Computed values

HF2⁻-mediated Ta–O bond scission in the Ta2O5 model cluster TaO(OH)2-OTaO(OH)2 in water, extra explicit waters: 3, etchant: 1 M, path: new group binds to the metal first by LC-ωPBE-D3(BJ)/SMD//B3LYP-D4 (remark: this method missed its lab check; the change with temperature is unreliable; rough, as its top isn't a saddle; the metal has fewer neighbors than in many solids, so may react far more easily than its film; the metal may hold too few waters; ωB97M-V's barriers on metals are below measured ones; forms with a further bridge, which can be much lower, were left out) → log₁₀(k_TST/s⁻¹) per bond (80 °C, [etchant] = 1 M) 0.0
acid hydrolysis reaction [B(OH)2F–F]⁻(aq) + H3O⁺(aq) (B–F cleavage), 3 more waters included explicitly, 1 mol dm⁻³ etchant, proceeds dissociatively by DLPNO-CCSD(T)/CBS//B3LYP-D4 plus ωB97M-V/SMD solvation (remark: this method missed its lab check; the change with temperature is unreliable) → log₁₀(k_TST/s⁻¹) per bond (80 °C, [etchant] = 1 M) 3.9, log₁₀(k_TST/s⁻¹) per bond (160 °C, [etchant] = 1 M) 3.8
Zr–N bond scission by H3PO4(aq) in the Zr(OH)3-NHZr(OH)3 cluster model of an oxidized Zr nitride surface, extra explicit waters: 3, etchant: 1 M, path: new group binds to the metal first by PBE0-D3(BJ)/SMD//B3LYP-D4 (remark: this method missed its lab check; the change with temperature is unreliable; rough, as its top isn't a saddle; the metal has fewer neighbors than in many solids, so may react far more easily than its film; the metal may hold too few waters; ωB97M-V's barriers on metals are below measured ones; forms with a further bridge, which can be much lower, were left out) → log₁₀(k_TST/s⁻¹) per bond (80 °C, [etchant] = 1 M) 4.1, log₁₀(k_TST/s⁻¹) per bond (160 °C, [etchant] = 1 M) 5.7
the aqueous cleavage of the Ga-P bond of Ga(OH)2(H2O)-PH2 (a cluster model of GaP) by acetic acid, 3 further explicit waters, etchant at 1 mol/L, a path on which the metal first binds the new group by r2SCAN-D4/SMD//B3LYP-D4 (remark: this method missed its lab check; the change with temperature is unreliable; the metal has fewer neighbors than in many solids, so may react far more easily than its film; the metal may hold too few waters; ωB97M-V's barriers on metals are below measured ones) → log₁₀(k_TST/s⁻¹) per bond (80 °C, [etchant] = 1 M) 4.4